Computed values

According to DFT-r2SCAN, a (110) film of Fe5CoNi4 (about 8 Å thick ({310} on the underlying tetragonal axes), with Pt for the outermost Fe) has a total magnetic moment per atom of 1.7 μB/atom. At the DFT-HSE06 level, CsBeCl3 [C2/m] shows a minimum nearest-neighbour distance of 1.978 Å. At the r2SCAN+rVV10 level, the (110) surface plane of tetragonal FeNi2 [I4/mmm] (5.2 Å film) shows a total magnetic moment per atom of 1.5 μB/atom. According to DFT-HSE06, the (10-10) surface plane of hexagonal Cu2LaMg [P63/mmc] (4.0 Å film) (remark: doubtful) has a N(E) within ~0.2 eV of E_F of 0.819 states/eV per atom. At the DFT-r2SCAN level, a neutral Ti vacancy in tetragonal NbTi2Zn [I4/mmm] (36-atom cell) shows a mean radial shift ⟨Δr⟩ of the defect's first neighbours (negative if inward) of -0.065 Å and a largest displacement magnitude among host-lattice atoms of 0.351 Å. At the r2SCAN+SOC level, a neutral Mo vacancy (next to 1 C and 2 N) in monoclinic C2Mo3N2Ti5 [C2] (36-atom cell, from the pure elements) (remark: doubtful: it includes the strain energy of another functional's geometry) shows a formation enthalpy of 2.6 eV. According to DFT-HSE06, the (100) surface plane of orthorhombic Al2As3Ga [Pmn21] (10.0 Å film) has an electron affinity (EA) of 4.3 eV. At the PBEsol+DMFT level, the (110) surface plane of cubic FeRuScZr [F-43m] (8.9 Å film) shows a theoretical band gap E_g of 0.0 eV. According to DFT-r2SCAN, the (010) surface plane of orthorhombic AuMg2Y [Cmcm] (15.2 Å film) has an average nearest-neighbor distance of 2.818 Å, an extent of the slab's atomic coordinates along the surface normal of 13.86 Å and a minimum nearest-neighbour distance of 2.747 Å. At the DFT-PBEsol level, orthorhombic Ge6Ta5V5 [Amm2] shows a N(E) within ~0.4 eV of E_F of 0.688 states/eV per atom. At the DFT-HSE06 level, a neutral As vacancy in orthorhombic Al2AsIn2P3 [Cmm2] (32-atom cell) shows a theoretical largest E_g near the Fermi energy of 1.227 eV, a theoretical HOMO-LUMO gap of 0.000 eV, a total spin magnetic moment of the cell of 1 μ_B and a largest local spin magnetic moment μ_spin of 0.076 μ_B. According to DFT-HSE06, the (11-20) surface plane of hexagonal AsSbY2 [P63/mmc] (6.2 Å film) has a theoretical E_g^dir of 0.519 eV.